Calculated properties

crystal; symmetry; system; measured; theory; remark; bulk elastic modulus [GPa]
RuIn; Pm-3m, cubic; -; -; PET-OMat-S (machine-learned potential); -; 154
Co4MoTi; F-43m, cubic; -; -; PET-OMat-S (machine-learned potential); -; 196
KLaZr2O6; P4/mmm; -; -; MACE-MPA-0 (machine-learned potential); -; 164
Zr4SiO10; R-3m; -; -; SevenNet-l3i5 (machine-learned potential); -; 235
NiCo6Fe; Pm, monoclinic; -; -; PET-OMat-S (machine-learned potential); -; 174
PdNiGeSi; P4mm; -; -; SevenNet-0 (machine-learned potential); -; 149
MgCaS2; P4/mmm, tetragonal; -; -; DFT (PBEsol); -; 68
BaKI3; P4/mbm, tetragonal; -; -; PW91; -; 13
Ga3In2P4As; Imm2, orthorhombic; -; -; PET-OMat-S+D3(BJ) (machine-learned potential); -; 70
Ge3S2Se; P-3m1, trigonal; -; -; r2SCAN meta-GGA; -; 66
AlFeBi2O6; R3, rhombohedral; -; -; PET-OMat-S (machine-learned potential); not the ground state; 116
Mo4ZrHfN6; R3, rhombohedral; -; -; PET-OMat-S (machine-learned potential); -; 291
ordered InSe0.75S0.25; Cm, monoclinic; -; -; PET-OMat-S+D3(BJ) (machine-learned potential); -; 28
Zn7S4Se3; R3m, rhombohedral; -; -; Stillinger-Weber (force field); -; 84
Sc6Y2CN; Fm-3m; -; -; PET-OMat-S (machine-learned potential); -; 71
InYN2; P4/mmm, tetragonal; -; -; PET-MAD-S 1.6 (machine-learned potential); -; 161
Mo; Im-3m; -; bulk modulus 272.5 GPa (298 K, isothermal); DFT-LDA; -; 293
wurtzite InP; -; -; InP (zincblende, F-43m): bulk modulus 72.3 GPa (300 K, derived from measured elastic stiffnesses); DFT (PBE); -; 59
SnGe; P63mc; -; -; SevenNet-l3i5 (machine-learned potential); -; 56
InGaAsBi; R3m, rhombohedral; using the InGaAsSb cell parameters; -; PET-OMAD-S (machine-learned potential); -; 58
Ta6CN2; C2/m, monoclinic; -; -; PET-OMat-S (machine-learned potential); -; 252
Cd2SSe; R3m; -; -; DFT (PBEsol); -; 57
cubic FeVSb; -; -; -; WC; -; 178
TlCu2Lu; Fm-3m, cubic; -; -; DFT (PBEsol); -; 100
zinc-blende InN; -; -; InN (wurtzite, P63mc): bulk modulus 125 GPa (X-ray diffraction); DFT (PBEsol); -; 136
PrCu3C2; P6/mmm; -; -; PET-OMat-S (machine-learned potential); -; 144
tetragonal HfO2; -; -; HfO2 (PbCl2 type, Pnma): bulk modulus 340 GPa; PET-OMat-S+D3(BJ) (machine-learned potential); -; 187
WSnAg2O6; R-3, rhombohedral; -; -; PET-OMat-S (machine-learned potential); -; 162
Zn2BeMgS4; R3m, rhombohedral; -; -; DFT (PBEsol); -; 75
Zn6ZrSrGe3; P-6, hexagonal; -; -; PET-MAD-S 1.6 (machine-learned potential); -; 81
CaMg2As2; P-3m1; -; -; WC; -; 54
Ir3Nb; Pm-3m, cubic; -; -; DFT (PBEsol); -; 349